Computed values

Task: estimate the r2SCAN+rVV10 with HSE06 band edges result for an antimony atom occupying a germanium lattice site in stannite Ag2CdGeSe4.
Answer: unpaired electron number in the q = +1 state 0.00 and unpaired electron number in the q = 0 state 1

Q: What does r2SCAN+rVV10 with HSE06 band edges give for a magnesium antisite on the indium site in AgMg2InSe4 (Cm) (remark: further charges may be stable)?
A: The unpaired electron number in the q = 0 state is 1 and the unpaired electron number in the q = -1 state is 0.00.

Q: What does r2SCAN+rVV10 with HSE06 band edges give for a selenium vacancy in CsYCdSe3 (Cmcm) (8f site, fractional coordinates 0, 0.38, 0.54) (remark: further charges may be stable)?
A: The unpaired electron number in the q = +2 state is 0.00, the unpaired electron number in the q = +1 state is 1 and the unpaired electron number in the q = 0 state is 0.00.

Task: estimate the r2SCAN+rVV10 with HSE06 band edges result for a fluorine atom occupying a selenium lattice site in 3R-molybdenum diselenide (crystallographic site 3a located at 0, 0, 0.25).
Answer: unpaired electron number in the q = +1 state 0.00, unpaired electron number in the q = 0 state 1 and unpaired electron number in the q = -1 state 0.00

Task: estimate the r2SCAN with HSE06 band edges result for a silicon self-interstitial in diamond cubic silicon (Fd-3m) (remark: further charges may be stable).
Answer: unpaired electron number in the q = +2 state 0.00, unpaired electron number in the q = 0 state 0.00 and unpaired electron number in the q = -1 state 1

Task: estimate the r2SCAN with HSE06 band edges result for a platinum antisite on the tantalum site in Ta2Pt3Se8 (Pbam).
Answer: unpaired electron number in the q = +2 state 1, unpaired electron number in the q = 0 state 1 and unpaired electron number in the q = -1 state 0.00

Task: estimate the r2SCAN with HSE06 band edges result for an oxygen vacancy in LaBiO4 (C2/c) (8f site, fractional coordinates 0.16, 0.29, 0.66) (remark: further charges may be stable).
Answer: unpaired electron number in the q = +2 state 0.00, unpaired electron number in the q = +1 state 1 and unpaired electron number in the q = 0 state 0.00

Task: estimate the r2SCAN with HSE06 band edges result for Sb on Ge's site in La3CuGeS7 (P63).
Answer: unpaired electron number in the q = +1 state 0.00, unpaired electron number in the q = 0 state 1 and unpaired electron number in the q = -1 state 0.00

Q: What does r2SCAN with HSE06 band edges give for a silicon atom occupying a phosphorus lattice site in marcasite-type iron diphosphide?
A: The unpaired electron number in the q = +1 state is 0.00, the unpaired electron number in the q = 0 state is 1 and the unpaired electron number in the q = -1 state is 0.00.

Q: What does r2SCAN+rVV10 with HSE06 band edges give for a tellurium vacancy in Mg3ZnTe4 (P-43m)?
A: The unpaired electron number in the q = +2 state is 0.00, the unpaired electron number in the q = 0 state is 0.00, the unpaired electron number in the q = -1 state is 1 and the unpaired electron number in the q = -2 state is 0.00.

Q: What does r2SCAN with HSE06 band edges give for the hydrogen interstitial in NaBa4Sb3O12 (Im-3m)?
A: The unpaired electron number in the q = +1 state is 0.00, the unpaired electron number in the q = 0 state is 1 and the unpaired electron number in the q = -1 state is 0.00.

Q: What does r2SCAN with HSE06 band edges give for an aluminum atom occupying a silicon lattice site in Na2BeSiO4 (P21/c) (remark: further charges may be stable)?
A: The unpaired electron number in the q = 0 state is 1 and the unpaired electron number in the q = -1 state is 0.00.